formula, symmetry, system, method, remark, result
PdSrSb, "P-6m2, hexagonal", "+3% uniaxial strain along [1-100], other dimensions held", LDA, doubtful, energy relative to the unstrained cell 9.899 meV/atom
Zn2SiO4-III, Pnma, +1% biaxial strain in the (010) plane, r²SCAN, -, "energy relative to the unstrained cell 0.992 meV/atom; mean in-plane stress, positive in tension 1.281 GPa"
post-perovskite MgGeO3, Cmcm, +1% biaxial strain in the (010) plane, r²SCAN, -, "energy relative to the unstrained cell 2.724 meV/atom; mean in-plane stress, positive in tension 4.709 GPa"
tetragonal KN3, I4/mcm, "-3% uniaxial strain along [100], other dimensions held", PET-OMAD-S (machine-learned potential), -, "energy relative to the unstrained cell 2.238 meV/atom; uniaxial stress, positive in tension -1.511 GPa"
CaMgSe2, P4/mmm, -1.5% biaxial strain in the (100) plane, optB88-vdW, -, "energy relative to the unstrained cell 4.040 meV/atom; mean in-plane stress, positive in tension -1.809 GPa"
silver aluminium sulfide, "P3m1, trigonal", -0.5% biaxial strain in the (10-10) plane, r²SCAN, -, "energy relative to the unstrained cell 0.505 meV/atom; mean in-plane stress, positive in tension -0.887 GPa"
Zn2SnCdTe4, "I-4, tetragonal", +1.5% uniaxial strain along [001], LDA, -, "energy relative to the unstrained cell 0.386 meV/atom; uniaxial stress, positive in tension 0.272 GPa"
MoW3S4Te4, "P3m1, trigonal", -1% biaxial strain in the (0001) plane, rVV10, -, "energy relative to the unstrained cell 2.756 meV/atom; mean in-plane stress, positive in tension -1.999 GPa"
In5N4P, "R3m, rhombohedral", "-2.25% uniaxial strain along [0001], other dimensions held", PET-OMat-S (machine-learned potential), -, "energy relative to the unstrained cell 5.642 meV/atom; uniaxial stress, positive in tension -4.529 GPa"
3R-cuprous aluminate, -, +1% uniaxial strain along [0001], r²SCAN, -, "energy relative to the unstrained cell 1.644 meV/atom; uniaxial stress, positive in tension 5.540 GPa"
molybdenum dinitride, "P63/mmc, hexagonal", "+2.4% uniaxial strain along [11-20], other dimensions held", PBEsol, -, "energy relative to the unstrained cell 8.381 meV/atom; uniaxial stress, positive in tension 12.08 GPa"
zinc telluride, -, +3% shear strain between [001] and [110], r²SCAN, -, energy relative to the unstrained cell 2.761 meV/atom; shear stress 1.010 GPa
K4SiGeP4, "I222, orthorhombic", "+2% uniaxial strain along [001], other dimensions held", PBEsol, -, "energy relative to the unstrained cell 1.518 meV/atom; uniaxial stress, positive in tension 0.864 GPa"
Sn2ZrS3Se3, "P3m1, trigonal", -0.5% biaxial strain in the (0001) plane, rVV10, -, "energy relative to the unstrained cell 0.501 meV/atom; mean in-plane stress, positive in tension -0.642 GPa"
rock-salt tin(II) telluride, "Fm-3m, cubic", +1% biaxial strain in the (111) plane, N12, -, "energy relative to the unstrained cell 1.128 meV/atom; mean in-plane stress, positive in tension 0.635 GPa"
hexagonal diamond silicon, -, "+1.5% biaxial strain in the (0001) plane, other dimensions held", PET-OMat-S (machine-learned potential), -, "energy relative to the unstrained cell 6.403 meV/atom; mean in-plane stress, positive in tension 3.112 GPa"
Al4PAs2Sb, "I-42m, tetragonal", +3% uniaxial strain along [100], PBEsol, -, "energy relative to the unstrained cell 4.682 meV/atom; uniaxial stress, positive in tension 2.204 GPa"
ZrSe2I2, C2/m, +2% biaxial strain in the (001) plane, MACE-MPA-0+D3(BJ) (machine-learned potential), -, "energy relative to the unstrained cell 5.442 meV/atom; mean in-plane stress, positive in tension 1.353 GPa"
NaCl-type strontium oxide, -, +0.75% uniaxial strain along [001], PBEsol, -, "energy relative to the unstrained cell 0.443 meV/atom; uniaxial stress, positive in tension 1.173 GPa"
Mo4CaBaO8, "Amm2, orthorhombic", +2.4% uniaxial strain along [001], PET-OMat-S (machine-learned potential), doubtful: it relaxed to a cell whose proportions differ from the given one's by over 8%, "energy relative to the unstrained cell 3.569 meV/atom; uniaxial stress, positive in tension 3.508 GPa"
CsRbNaAlH6, F-43m, "+1% biaxial strain in the (001) plane, other dimensions held", LDA, -, "energy relative to the unstrained cell 0.651 meV/atom; mean in-plane stress, positive in tension 0.727 GPa"
ordered Cd0.5Zn0.5S, "P-4m2, tetragonal", "+1.6% uniaxial strain along [001], other dimensions held", MS1, -, "energy relative to the unstrained cell 1.678 meV/atom; uniaxial stress, positive in tension 1.636 GPa"
AlInSc2N4, "R3m, rhombohedral", +1.5% biaxial strain in the (0001) plane, PET-OMAD-S (machine-learned potential), -, "energy relative to the unstrained cell 6.640 meV/atom; mean in-plane stress, positive in tension 6.499 GPa"
half-Heusler IrTiSb, -, -1.2% uniaxial strain along [110], AM05, -, "energy relative to the unstrained cell 1.610 meV/atom; uniaxial stress, positive in tension -2.220 GPa"